Simulation summary

| formula | space group | case | functional | result |
|---|---|---|---|---|
| wurtzite AlN | P63mc | Ge on Al's site next to a vacancy of N, charge -3, spin 1/2, about Cs symmetry, nucleus: N with 4 Al at 1.80 to 2.14 Å, 3.0 Å from the atom with the most spin | DFT-HSE06 | isotropic ¹⁴N hyperfine coupling a 4.93 MHz; axial ¹⁴N hyperfine coupling b (A∥ = a + 2b) 1.08 MHz; quadrupole coupling eQVzz/h of ¹⁴N -0.52 MHz; field-gradient asymmetry η 0.01; net spin on the atom (in its Voronoi cell) 0.022 electrons; net s spin on the atom (in its PAW sphere) 0.002 electrons |
| h-BN | P63/mmc | Mg on B's site next to O on N's site, at the measured lattice, charge +1, spin 1/2, about Cs symmetry, nucleus: N with 2 B at 1.42 to 1.43 Å and 1 Mg at 1.95 Å, with the most spin, mean of 2 alike | PBEsol on HSE06 geometries | isotropic ¹⁴N hyperfine coupling a 31.8 MHz; axial ¹⁴N hyperfine coupling b (A∥ = a + 2b) 18.3 MHz; quadrupole coupling eQVzz/h of ¹⁴N 1.74 MHz; net spin on the atom (in its Voronoi cell) 0.362 electrons |